First-principles data

Formula; Space group; System; Theory; Remark; Result
Ru₆CaP₄; P-6m2; neutral phosphorus vacancy (6-fold site), 33-atom cell; GGA-PBEsol; -; DOS within ~0.4 eV of EF 0.731 states/eV per atom
Ga₆Pt₄La; P-6m2; platinum-site copper (8-fold site), 1 in 12; HSE; -; DOS within ~0.4 eV of EF 0.296 states/eV per atom
Sn₂MnZr₃Hf₃; P31m; neutral manganese-on-zirconium antisite defect, 27-atom cell; GGA-PBEsol; -; "DOS within ~0.4 eV of EF 0.982 states/eV per atom; near-EF spin polarization -1.00 %; net spin magnetic moment per cell 3.287 Bohr magnetons; largest local magnetic moment (spin contribution) 3.342 Bohr magnetons"
Sn₄AuPt₂; R-3m; tin-site aluminum (6-fold site), 1 in 16; r²SCAN; -; DOS within ~0.4 eV of EF 0.324 states/eV per atom
Co2Si; Pnma; Li substituting for Si, 1 in 8; GGA-PBEsol; -; "DOS within ~0.4 eV of EF 1.086 states/eV per atom; net spin magnetic moment per cell 0.000 Bohr magnetons; largest local magnetic moment (spin contribution) 0.000 Bohr magnetons"
D022 Pd₃Nb; I4/mmm; -; BEEF-vdW; -; DOS within ~0.4 eV of EF 0.530 states/eV per atom
Mo4Ge3Si5; P4mm; neutral Mo-on-Ge antisite (site 3 of 3), 48-atom cell; r²SCAN; -; DOS within ~0.4 eV of EF 0.223 states/eV per atom
SnV₃Ta₂; P6₃/mmc; tin-site gallium, 25% Ga; r2SCAN+D3(BJ)-ATM; -; DOS within ~0.4 eV of EF 1.071 states/eV per atom
W3Ag; Pm-3m; -; OFR2; -; DOS within ~0.4 eV of EF 0.585 states/eV per atom
In₅Pt; I4/mcm; -; GGA-PBEsol; -; DOS within ~0.4 eV of EF 0.288 states/eV per atom
β-Mn-type Al₂Mo₃C; -; molybdenum-site silver, 1 in 12; OFR2; -; DOS within ~0.4 eV of EF 0.599 states/eV per atom
CdPd₆Pt; P4/mmm; -; r²SCAN; -; DOS within ~0.4 eV of EF 1.255 states/eV per atom
NiIrSi; P4/nmm; neutral silicon-on-nickel antisite defect, 24-atom cell; GGA-PBEsol; -; DOS within ~0.4 eV of EF 0.566 states/eV per atom
NiRu₂; Cmcm; nickel-site gold, 1 in 12; HSE; -; DOS within ~0.4 eV of EF 0.827 states/eV per atom
Zr2Si; I4/mcm; Sb substituting for Si, 1 in 8; vdW-DF3-opt2; -; DOS within ~0.4 eV of EF 0.585 states/eV per atom
A15 Cr₃Ge; -; chromium-site aluminum, 1 in 24; SG4; -; DOS within ~0.4 eV of EF 0.770 states/eV per atom
Al₃CuNiPdZr₃; P-6; -; GGA-PBEsol; -; DOS within ~0.4 eV of EF 0.639 states/eV per atom
TiTa₅C₅Si; Cm; carbon-site oxygen (site 4 of 5), 20% O; r2SCAN+D3(BJ)-ATM+SOC; -; DOS within ~0.4 eV of EF 0.326 states/eV per atom
HfTiIr2Co2Zn2; P-4m2; -; HSE; -; DOS within ~0.4 eV of EF 0.133 states/eV per atom
Mo₂TaS₃Se₃; Cm; neutral selenium vacancy (site 2 of 3), 27-atom cell; rVV10; -; DOS within ~0.4 eV of EF 0.452 states/eV per atom
SnTi₃; Pm-3m; tin-site beryllium, 1 in 8; r²SCAN; -; DOS within ~0.4 eV of EF 1.310 states/eV per atom
Zn₃PdPt₂Zr₃; P31m; -; TM; -; DOS within ~0.4 eV of EF 0.643 states/eV per atom
Ir₃Si; I4/mcm; silicon-site bismuth, 25% Bi; DFT-LDA; doubtful: the average over energy may be far from the value at the Fermi level itself, and can even change the other way; DOS within ~0.4 eV of EF 0.601 states/eV per atom
Co₄HfAs₂; P4₂/mnm; -; HSE; -; "DOS within ~0.4 eV of EF 0.197 states/eV per atom; near-EF spin polarization 8.84 %; largest local magnetic moment (spin contribution) 1.728 Bohr magnetons"
InZn₃Ca₂; Cm; -; HSE; -; DOS within ~0.4 eV of EF 0.389 states/eV per atom
AgPtSc; P4/nmm; -; HSE; -; DOS within ~0.4 eV of EF 0.427 states/eV per atom
In₅N₂As₃; Imm2; arsenic-site phosphorus (site 1 of 2), 1 in 9; WC; -; DOS within ~0.4 eV of EF 0.061 states/eV per atom
Nb₂Hf₂C₃; P-1; neutral hafnium interstitial, 35-atom cell; rMS-RPBEl; -; DOS within ~0.4 eV of EF 0.339 states/eV per atom
W₃NbSe₇Te; P3m1; neutral selenium vacancy (site 4 of 7), 48-atom cell; optB88-vdW; -; DOS within ~0.4 eV of EF 0.162 states/eV per atom
GaBa₂Te₄; P2₁/m; tellurium-site phosphorus (site 2 of 3), 1 in 16; rev-vdW-DF2; doubtful: the k-mesh, or the interpolation on it, may be too coarse; DOS within ~0.4 eV of EF 0.386 states/eV per atom
Ga₄Ti₂Ca; I4/mmm; neutral titanium vacancy, 28-atom cell; GGA-PBEsol; -; DOS within ~0.4 eV of EF 0.773 states/eV per atom
La2Pt3AuAl4; P-4m2; neutral La interstitial, 40-atom cell; GGA-PBEsol; -; DOS within ~0.4 eV of EF 0.558 states/eV per atom